Computed values

the silicon (100) surface in the 2×1 reconstruction with one chlorine atom bonded to each dimer atom was studied in r2SCAN ΔSCF on r2SCAN+rVV10 geometries, where its core-level Si 2p3/2 binding energy (interior line, about 6 Å deep, from the vacuum level, calibrated to one measured line) equals 104.93 eV.

The reaction O-H* + AlMe2(OiPr) → O-AlMe(OiPr)* + CH4 (AlMe2(OiPr) = isopropoxodimethylaluminium) at a full inhibitor layer of (dimethylamino)trimethylsilane (bound by SiMe3(NMe2) + H* → SiC3H9* + C2H7N; 2.8 per nm²) on amorphous SiO₂ with 4.1 OH per 100 Å² of surface (1.45 nm² cell, gas at 10 Pa) was studied in transition-state theory on HSE06-D3(BJ)//r2SCAN+rVV10 (remark: not checked against measurements; one patch of a glass that a learned potential made; the slab has a lower form; with estimated vibrations), where its log10 of the rate constant of the reaction from the adsorbed state in s⁻¹ (250 °C) equals -0.1.

the reaction MoH2Cp2* → MoH2(Cp)* + (Cp)* on Mo(110) precovered with 11.4 O per nm² (1.75 nm² cell) was studied in RPBE//rev-vdW-DF2 (remark: the layer has a lower arrangement that the search missed; the barrier may be far too high, as the path may not begin at the reactant's lowest pose; the reactant is unbound in this method, so this means little), where its activation barrier from the adsorbed reactant equals 2.12 eV.

a polar-face SiO₂/4H-SiC structure with one C atom near the interface replaced by Si (1.1 Å into the 4H-SiC from interface 1, the Si face, (0001), of 4H-SiC against SiO2, at a site bonded to 4 Si) was studied in HSE06 (remark: one site in one model; this method missed its lab check), where its vertical level above valence band of 4H-SiC (charge +1 to 0) equals 0.73 eV, its relaxation energy after the vertical transition (charge +1 to 0) equals 0.57 eV, its vertical level above valence band of 4H-SiC (charge 0 to +1) equals -0.16 eV, its relaxation energy after the vertical transition (charge 0 to +1) equals 0.32 eV and its mass-weighted displacement ΔQ between the charge states (+1/0) equals 1.9 amu^½ Å.

Within r2SCAN+rVV10, the reaction MoO2Cl2 → MoOCl2* + O* at a full inhibitor layer of acetic acid (bound by AcOH → C2H3O2* + ½ H2; 7.6 per nm²) on bare (0001) face of ruthenium (1.57 nm² cell) (remark: the inhibitors move aside, over an unknown barrier) is found to have a reacting Mo-O distance at the transition state of 2.27 Å and a reacting O-Ru distance at the transition state of 2.05 Å.

Within r2SCAN+rVV10, an unsupported (101) nanosheet comprising 5 cationic layers of t-Hf₀.₅Zr₀.₅O₂ (P42/nmc) (indexed on a 3.6 × 3.6 × 5.2 Å cell, Hf and Zr in alternate planes, with 1 H2O taken up on each face per 45 Å² cell) (remark: not checked against measurements; sensitive to the arrangement of H) is found to have a mean bond length in cation layer 1 (counted from the face with the higher vacuum level) of 2.124 Å, a mean bond length in cation layer 2 (counted from the face with the higher vacuum level) of 2.149 Å, a mean bond length in cation layer 3 (counted from the face with the higher vacuum level) of 2.152 Å, a mean bond length in cation layer 4 (counted from the face with the higher vacuum level) of 2.151 Å and a mean bond length in cation layer 5 (counted from the face with the higher vacuum level) of 2.125 Å.

Within a collision-limit estimate on r2SCAN-D4//PBE0-D3(BJ), the gas-phase reaction TaF4(OtBu) → TaF4 + OtBu (remark: not checked against measurements) is found to have a log10 of an upper bound on the high-pressure rate constant in s⁻¹ (200 °C) of -29.7, a log10 of an upper bound on the high-pressure rate constant in s⁻¹ (300 °C) of -21.0 and a log10 of an upper bound on the high-pressure rate constant in s⁻¹ (400 °C) of -15.0.

ZrO₂:Al (Pca2₁, 6.25% cation-site substitution, 1.56% of O sites vacant for charge balance) ((111) film at 0% biaxial strain, one quasi-random Zr30Al2O63 cell, uniform polarization reversal with oxygen crossing the cation planes, through Pbcm) was studied in r2SCAN+rVV10 (remark: not checked against measurements), where its switching barrier equals 131.0 meV per formula unit, its energy of the reversed state relative to the start, with the dopants left in place equals 15.7 meV per formula unit, its spontaneous polarization (half the charge switched along c) equals 73.7 μC/cm² and its spontaneous polarization (normal to the film) equals 43.0 μC/cm².

Within r2SCAN+rVV10, Me2NNH2 adsorbed on hydroxylated α-Al2O3(0001), with 15.3 bridging OH per nm² (coverage 0.73 per nm², intact) is found to have a deformation energy of the surface of 0.08 eV, a deformation energy of the adsorbate of 0.02 eV, an interaction energy of the deformed adsorbate and surface of -0.96 eV and a nonlocal dispersion term of the adsorption energy of -0.28 eV.

the elementary step HCHO* → CH₂* + O* on the Si-terminated (011) surface of MnP-type RhSi (axes b < a < c) was studied in rev-vdW-DF2 (remark: this method missed its lab check), where its activation barrier from the adsorbed reactant equals 1.20 eV and its energy of the transition state relative to the gas-phase reactant equals -0.43 eV.

The reaction La(HCOO)* + 2 F* → La vacancy + LaF2(HCOO)(g) at a top La atom (originally bonded to 9 F) on LaF3(0001) (1.33 nm² cell) was studied in HSE06-D3(BJ)//r2SCAN+rVV10 (remark: not checked against measurements), where its desorption energy of the etch product equals 5.71 eV.

An O atom (bonded to 3 In and 1 Zn; 3.25 Å from the defect) at an O vacancy (charge +2; the missing O was bonded to 2 In and 2 Zn; nearest metals In at 2.2 Å, In at 2.3 Å, Zn at 2.4 Å, Zn at 2.8 Å and Zn at 3.0 Å) in amorphous In-Ga-Zn-O (In:Ga:Zn = 3:1:1) was studied in r2SCAN (remark: such values missed their lab check; a learned potential made the glass), where its quadrupole coupling C_Q of ¹⁷O equals 3.49 MHz and its field-gradient asymmetry η equals 0.75.

the gas-phase dissociative electron attachment e⁻ + GeMe4 → GeMe3⁻ + CH3 was studied in B2GP-PLYP-D3(BJ)//ωB97X-D3(BJ) (remark: not checked against measurements), where its thermochemical threshold energy at 0 K equals 2.24 eV.

Ni on Si's site in 4H-SiC in P63mc (4H polytype, charge 0, spin 1, on the hexagonal site of Si, about Cs symmetry, nucleus: Ni with 4 C at 1.95 to 1.97 Å, part of the defect and with the most spin) was studied in DD-PBE0 on HSE06 geometries (remark: not checked against measurements), where its quadrupole coupling eQVzz/h of ⁶¹Ni equals 34.0 MHz.

The reaction Si-CH3 + H2O → Si-OH + CH4 of one molecule with one Si-CH3 bond in organosilicate glass (SiCOH) with CH3/Si = 2/3 (Si₂₇C₁₈O₄₅H₅₄ model) (mean over 3 typical bonds) was studied in r2SCAN+rVV10 (remark: this method missed its lab check on reaction energies; the glass is a bond-switching model), where its reaction energy (from the free gas and the empty glass, with the by-product removed to the gas, negative if favourable) equals -1.21 eV.

Within HSE06 on r2SCAN geometries, interstitial H (charge 0; as H on metal; nearest metals Zn at 1.7 Å, Zn at 1.8 Å, Zn at 2.8 Å, Zn at 2.9 Å and In at 2.9 Å) in amorphous In-Zn oxide (In:Zn = 1:3) (remark: not checked against measurements; a learned potential made the glass; the structure isn't a minimum in HSE06; this form is never the stable one in HSE06) is found to have a standard deviation of the whole ESR pattern from In, Ga and H hyperfine splittings of 16.4 mT, a standard deviation of the whole ESR pattern from In, Ga and H hyperfine splittings (without the nucleus that adds most) of 5.2 mT and a participation ratio of the spin (as a share of a cell of about 150 atoms) of 0.043.

Within PBEsol on r2SCAN+rVV10 geometries, a vacancy of O at the 180° domain wall on (110) in polar orthorhombic (Pca21) HfO2 (with the tetragonal pattern reversed and the polar layers in register, charge +2, defect at (0.25, 0.75, 0.25) of the non-polar parent's cell, 3-fold O site, one defect per 73 Å² of wall, wall moving with oxygen crossing the cation plane) (remark: not checked against measurements; depends on the cell's width) is found to have a barrier for the same area of wall without the defect of 0.276 eV.

Within scalar-relativistic LDA, the Ne–W pair (neutral atoms, isolated) (lowest electronic state found, relative to the separate atoms) (remark: not checked against measurements; lacks spin-orbit coupling, which matters here) is found to have an interaction energy (1.4 Å apart) of 12.39 eV, an interaction energy (1.5 Å apart) of 7.624 eV, an interaction energy (1.6 Å apart) of 4.719 eV, an interaction energy (1.8 Å apart) of 1.964 eV, an interaction energy (2 Å apart) of 1.048 eV and an interaction energy (2.2 Å apart) of 0.593 eV.

An isolated 0.32 nm thick (112̄0) slab of palladium silicide in P6̄2m (5 atomic layers, unlike faces with the top one Pd-terminated and cut 0.44 Å above the next Pd layer, 300 K, current along [1-100]) was studied in r2SCAN (remark: not checked against measurements), where its ballistic conductance per width (Fermi level shifted by -0.2 eV) equals 1.54 G₀/nm, its ballistic conductance per width (Fermi level shifted by -0.1 eV) equals 1.39 G₀/nm, its ballistic conductance per width (Fermi level shifted by +0.1 eV) equals 2.33 G₀/nm and its ballistic conductance per width (Fermi level shifted by +0.2 eV) equals 2.59 G₀/nm.

Within PBEsol + Landauer transport, the asymmetric 38.8° grain boundary (-8 -11 10)/(16 -5 -2) (Σ95) in CsCl-type NiAl (remark: the same calculation in r2SCAN missed its lab check on pure metals' clean boundaries; a form of nearly equal energy has another resistance) is found to have a specific resistance of 0.863 fΩ m², a mean electron reflection probability (incident from the (-8 -11 10) grain) of 49.1 %, a mean electron reflection probability (incident from the (16 -5 -2) grain) of 45.3 % and a Landauer conductance per area of 0.5474 ×10¹⁵ S/m².

IrF(ads) → Ir(ads) + F(ads) on O-covered Ir(111) (7.8 O atoms/nm²) (1.03 nm² cell) was studied in rev-vdW-DF2 (remark: this method missed its lab check on clean surfaces' barriers; the barrier may be too high, as the path starts above the reactants' lowest state), where its activation barrier from the adsorbed reactant equals 0.93 eV, its reverse activation barrier from the separately adsorbed products equals 0.77 eV and its energy of the transition state less that on the clean surface, both relative to the gas equals 0.55 eV.

gaseous c-C4H8 (name: cyclobutane) was studied in ωB97M-V without VV10//ωB97X-D3(BJ), where its dipole moment equals 0.00 D and its mean static electronic polarizability equals 7.18 Å³.

Within transition-state theory on r2SCAN+rVV10, the reaction Si-O + H2O → Si-OH + H-O of one molecule with one Si-O bond in amorphous SiO₂ network averaging 1/6 OH group per Si atom (model stoichiometry Si₃₆O₇₅H₆) (at one 1.62 Å bond picked as typical, with the attacked Si bonded to 4 O, and the leaving O to 2 Si at an angle of 142° to the bond) (remark: not checked against measurements; the glass is a bond-switching model; may be several orders of magnitude too high; no tunnelling or back reaction) is found to have a log10 of the rate constant in s⁻¹ (once the molecule is beside the bond, 25 °C) of -17.9 and a log10 of the rate per bond in s⁻¹ (in equilibrium with the gas at 1 bar, 25 °C) of -17.9.

Within r2SCAN, tetragonal (P42/nmc) HfO2 with Sm on 12.5% of the cation sites and compensating vacancies on 3.12% of the O sites (stress-free, one quasi-random Hf28Sm4O62 cell) (remark: not checked against measurements; the tetragonal cell is distorted, and is tetragonal only on average; nearer to cubic than to tetragonal) is found to have a shortest edge of the pseudocubic cell of 5.126 Å, a middle edge of the pseudocubic cell of 5.149 Å and a longest edge of the pseudocubic cell of 5.156 Å.